Computed values

formula & space group & method & heat of formation [eV per atom] \\
\hline
As$_{4}$Cl$_{2}$Cu$_{2}$S$_{3}$ & P2$_{1}$/m & r²SCAN+rVV10 & -0.4 \\
CaCl$_{12}$Hg$_{3}$Pb & C2 & HSE06+D3 & -1.1 \\